cubic Mo3Si(100) contact to cubic CaTe(100) by r2SCAN+rVV10 with HSE06 band edges (remark: this method failed a lab check: a barrier's change between two metals on one substrate) => φBn 0.51 eV, φBp 1.51 eV